Computed values

Task: estimate the DFT (r2SCAN) result for Be2GeSiAs4 (I-4).
Answer: electron Frohlich coupling 0.090, electron polaron binding 3.9 meV, electron polaron mass 0.32 m_e, hole Frohlich coupling 0.097, hole polaron binding 4.2 meV and hole polaron mass 0.33 m_e